First-principles data

Q: What does transition-state theory on r²SCAN+rVV10 give for the reaction C4H9S* → C4H9* + S* at a full inhibitor layer of butanethiol (bound by BuSH → C4H9S* + ½ H2; 5.7 per nm²) on Ir (111), bare (1.59 nm² periodic slab model) (remark: this method missed its lab check on layers' densities and losses; the products may lie far above their lowest places; with estimated vibrations)?
A: The log kb (base 10, backward reaction, s⁻¹) at 250 °C is 7.7.

Task: estimate the transition-state theory on ωB97M-V//r²SCAN+rVV10 result for the reaction O-H* + MoO2(acac)2 → O-MoO2(acac)* + Hacac (MoO2(acac)2 = bis(acetylacetonato)dioxomolybdenum) at a full inhibitor layer of bis(dimethylamino)dimethylsilane (bound by SiMe2(NMe2)2 + H* → SiC4H12N* + C2H7N; 1.8 per nm²) on amorphous Al2O3 with 7.2 OH per 100 Å² of surface (at a gas pressure of 10 Pa, in a 1.11 nm² simulation cell) (remark: not checked against measurements; a higher saddle may lie on the way; an unconfirmed saddle; one patch of a glass that a learned potential made; the slab has a lower form; with estimated vibrations).
Answer: log kb (base 10, backward reaction, s⁻¹) at 250 °C -0.2 and log10 of the reactive sticking coefficient at 250 °C -8.8

Task: estimate the transition-state theory on r²SCAN+rVV10 result for the reaction C4H10O3P* → C4H10O2P* + O* at a full inhibitor layer of butylphosphonic acid (bound by BuPO3H2 → PC4H10O3* + ½ H2; 5.4 per nm²) on Cu (111), bare (1.48 nm² periodic slab model) (remark: this method missed its lab check on layers' densities and losses; other bonds change too; the products may lie far above their lowest places; with estimated vibrations).
Answer: log kb (base 10, backward reaction, s⁻¹) at 250 °C 10.1

Task: estimate the transition-state theory on r²SCAN+rVV10 result for the reaction Hf(NMe2)4 → Hf(NMe2)3* + NMe2* (Hf(NMe2)4 = tetrakis(dimethylamido)hafnium) at a full inhibitor layer of aniline (bound by aniline → C6H6N* + H*; 1.7 per nm²), less one molecule per cell, on bare a-HfO2 (at a gas pressure of 10 Pa, in a 1.19 nm² simulation cell) (remark: not checked against measurements; from a constrained structure, not a true saddle; one patch of a glass that a learned potential made; other bonds change too; the constraint may raise the top; the reference layer relaxed to a lower form; with estimated vibrations).
Answer: log kb (base 10, backward reaction, s⁻¹) at 250 °C -5.7

Task: estimate the transition-state theory on rev-vdW-DF2//r²SCAN+rVV10 result for the reaction Hf(NMe2)4 → C8H23HfN4* + H* (by C-H scission; Hf(NMe2)4 = tetrakis(dimethylamido)hafnium) at a full inhibitor layer of (dimethylamino)trimethylsilane (bound by SiMe3(NMe2) → SiC4H12N* + CH3*; 1.1 per nm²) on bare WC(0001) with an outermost W layer (at a gas pressure of 10 Pa, in a 0.88 nm² simulation cell) (remark: not checked against measurements; from a constrained structure, not a true saddle; other bonds change too; with estimated vibrations).
Answer: log kb (base 10, backward reaction, s⁻¹) at 250 °C 4.5

Task: estimate the transition-state theory on HSE06-D3(BJ)//r²SCAN+rVV10 result for the reaction MoO2Br* + H2 → MoHO2* + HBr on AlN(0001), with NH2 on three in four of the top Al atoms and NH3 on the rest, carrying the product of N-H* + MoO2Br2 → N-MoO2Br* + HBr (1.00 nm² cell, gas at 10 Pa) (remark: not checked against measurements; an unconfirmed saddle; the adsorbed by-product has given its proton to another atom; the polar slab has an unscreened field; the precursor's own reaction is doubtful; with estimated vibrations).
Answer: log kb (base 10, backward reaction, s⁻¹) at 250 °C 11.1

Q: What does transition-state theory on rev-vdW-DF2//r²SCAN+rVV10 give for the reaction C4H10N* + H2 → BuNH2 + H* at a full inhibitor layer of butylamine (bound by BuNH2 → C4H10N* + ½ H2; 6.1 per nm²) on bare W(110) (1.48 nm² cell, gas at 10 Pa) (remark: r2SCAN+rVV10 missed its lab check on layers' densities and losses; a higher saddle may lie on the way)?
A: The log kb (base 10, backward reaction, s⁻¹) at 250 °C is 12.1 and the log10 of the reactive sticking coefficient at 250 °C is -7.5.

Task: estimate the transition-state theory on rev-vdW-DF2//r²SCAN+rVV10 result for the reaction Ge-H* + MoOCl4 → Ge-MoOCl3* + HCl on hydrogen-passivated Si0.5Ge0.5(100)-(2×1) surface with a single H on every dimer atom (at a gas pressure of 10 Pa, in a 1.22 nm² simulation cell) (remark: this method missed its lab check on sticking probabilities; one random arrangement of the alloy; with estimated vibrations).
Answer: log kb (base 10, backward reaction, s⁻¹) at 250 °C 6.6 and log10 of the reactive sticking coefficient at 250 °C -4.3

Q: What does transition-state theory on rev-vdW-DF2//r²SCAN+rVV10 give for the reaction C7H18NSi* + H2 → SiMe3(NEt2) + H* at a full inhibitor layer of (diethylamino)trimethylsilane (bound by SiMe3(NEt2) → SiC7H18N* + ½ H2; 1.9 per nm²) on Ru (0001), bare (at a gas pressure of 10 Pa, in a 1.57 nm² simulation cell) (remark: r2SCAN+rVV10 missed its lab check on layers' densities and losses; the saddle covers only part of the step)?
A: The log kb (base 10, backward reaction, s⁻¹) at 250 °C is 9.1 and the log10 of the reactive sticking coefficient at 250 °C is -2.6.

Task: estimate the transition-state theory on optB88-vdW//r²SCAN+rVV10 result for the reaction Ru(chd)(cymene·H)* + H2 → RuH(chd)* + cymene·H2 (with further changes of bonds) on amorphous WO3 with 4.1 OH per nm² (a model of tungsten's native oxide), carrying the product of O-H* + Ru(cymene)(chd) → O-Ru(chd)(cymene·H)* (at a gas pressure of 10 Pa, in a 1.46 nm² simulation cell) (remark: not checked against measurements; a lower path may exist; one patch of a glass that a learned potential made; other bonds change too).
Answer: log kb (base 10, backward reaction, s⁻¹) at 250 °C 4.8

Q: What does transition-state theory on rev-vdW-DF2//r²SCAN+rVV10 give for the reaction SiMe3(NMe2) → SiMe3* + NMe2* (SiMe3(NMe2) = (dimethylamino)trimethylsilane) on (0001)-oriented wurtzite ZnO with a hydroxyl-terminated surface carrying 5.6 bridged OH groups/nm² (at a gas pressure of 10 Pa, in a 1.08 nm² simulation cell) (remark: this method missed its lab check on sticking probabilities; a lower path may exist; an unconfirmed saddle; other bonds change too; the polar slab has an unscreened field; the saddle may be that of another motion; with estimated vibrations)?
A: The log kb (base 10, backward reaction, s⁻¹) at 250 °C is -2.4.

Task: estimate the transition-state theory on rev-vdW-DF2//r²SCAN+rVV10 result for the reaction C4H10N* + H2 → BuNH2 + H* at a full inhibitor layer of butylamine (bound by BuNH2 → C4H10N* + ½ H2; 5.9 per nm²) on Mo (110), bare (at a gas pressure of 10 Pa, in a 1.54 nm² simulation cell) (remark: r2SCAN+rVV10 missed its lab check on layers' densities and losses; a barrierless path may exist; a higher saddle may lie on the way).
Answer: log kb (base 10, backward reaction, s⁻¹) at 250 °C 9.0 and log10 of the reactive sticking coefficient at 250 °C -5.9